DFT results

Compound, Symmetry, Theory, Remark, Top optical phonon [cm⁻¹]
ordered In0.5Al0.5Se, C2/c, SevenNet-l3i5 (machine-learned potential), doubtful: it relaxed to a cell whose proportions differ from the given one's by over 8%; without LO-TO splitting, 385